formula	space group	theory	mean distance from In to its 2 nearest neighbours [Å]
In2B4N3P3	Cm	PBEsol	2.169